Simulation summary

With SevenNet-l3i5 (machine-learned potential), we obtain for boron replacing carbon (BC) in SnSi4CGe4 (space group I-4m2) (1 of 5 replaced) a substitution energy of -1.28 eV.